monoclinic CrSbI<sub>6</sub> (C2, #5) by r²SCAN+U+rVV10 => Cr 3d PDOS per atom integrated over occupied states 4.7, centroid of the occupied Cr 3d PDOS (E<sub>VBM</sub> = 0) -2.73 eV, Sb 5s PDOS per atom integrated over occupied states 2.0, centroid of the occupied Sb 5s PDOS (E<sub>VBM</sub> = 0) -8.25 eV, Sb 5p PDOS per atom integrated over occupied states 2.4, I 5p PDOS per atom integrated over occupied states 5.2
tetragonal RhAu<sub>2</sub>Zn intermetallic (P4/mmm, #123) by r²SCAN => Rh 4d PDOS per atom integrated over occupied states 8.6, mean energy of the filled rhodium 4d states measured from the Fermi level -1.65 eV, Au 5d PDOS per atom integrated over occupied states 9.7, mean energy of the filled gold 5d states measured from the Fermi level -4.49 eV, Zn 3d PDOS per atom integrated over occupied states 10, mean energy of the filled zinc 3d states measured from the Fermi level -7.13 eV
C16H28MnN10O10 (P-1) by r²SCAN+rVV10 => N 2p PDOS per atom integrated over occupied states 2.9, centroid of the occupied N 2p PDOS (E<sub>VBM</sub> = 0) -5.72 eV, H 1s PDOS per atom integrated over occupied states 0.5, centroid of the occupied H 1s PDOS (E<sub>VBM</sub> = 0) -8.07 eV
CdSiN2 (I-42d) by r²SCAN => Cd 4d PDOS per atom integrated over occupied states 10, centroid of the occupied Cd 4d PDOS (E<sub>VBM</sub> = 0) -7.39 eV, Si 3p PDOS per atom integrated over occupied states 1.2, centroid of the occupied Si 3p PDOS (E<sub>VBM</sub> = 0) -4.76 eV, N 2p PDOS per atom integrated over occupied states 4.6, centroid of the occupied N 2p PDOS (E<sub>VBM</sub> = 0) -2.89 eV
orthorhombic gallium plutonium sulfide GaPu<sub>3</sub>S<sub>6</sub> (Cmc2<sub>1</sub>, #36) by r²SCAN => Ga 4s PDOS per atom integrated over occupied states 0.9, centroid of the occupied Ga 4s PDOS (E<sub>VBM</sub> = 0) -8.44 eV, Ga 4p PDOS per atom integrated over occupied states 1.6, Pu 6d PDOS per atom integrated over occupied states 1.9, Pu 5f PDOS per atom integrated over occupied states 5.3, centroid of the occupied Pu 5f PDOS (E<sub>VBM</sub> = 0) -0.79 eV
orthorhombic Ag<sub>6</sub>Zn<sub>5</sub>In intermetallic (Cmmm, #65) by r²SCAN => In 5p PDOS per atom integrated over occupied states 3.2, mean energy of the filled indium 5p states measured from the Fermi level -3.44 eV
CaLaMnRuO6 (Pc) by r²SCAN+U => Ru 4d PDOS per atom integrated over occupied states 5.6, centroid of the occupied Ru 4d PDOS (E<sub>VBM</sub> = 0) -4.81 eV, O 2p PDOS per atom integrated over occupied states 5.0, centroid of the occupied O 2p PDOS (E<sub>VBM</sub> = 0) -3.88 eV
trigonal RaSr<sub>2</sub>Bi<sub>2</sub> intermetallic (P-3m1, #164) by r²SCAN+rVV10 => Bi 6s PDOS per atom integrated over occupied states 1.8, centroid of the occupied Bi 6s PDOS (E<sub>VBM</sub> = 0) -9.22 eV, Bi 6p PDOS per atom integrated over occupied states 5.0, centroid of the occupied Bi 6p PDOS (E<sub>VBM</sub> = 0) -0.67 eV